First-principles data

- P21/c Hf0.5Zr0.5O2 with 12.5% of the cations replaced by Dy, charge-balanced by O vacancies at 3.12% site concentration, zero stress, one Hf14Zr14Dy4O62 special quasirandom structure (SQS): DFT-LDA (remark: not checked against measurements) mean optical dielectric constant 4.99
- polar Pca2₁ Hf0.5Zr0.5O2 containing Er on 18.8% of cation sites together with compensating O-site vacancies on 4.69% of O sites, zero stress, one Hf13Zr13Er6O61 special quasirandom structure (SQS): r²SCAN+rVV10 (remark: not checked against measurements; the polar phase is strongly distorted; a more distorted form of the stress-free polar phase is lower) mean optical dielectric constant 4.68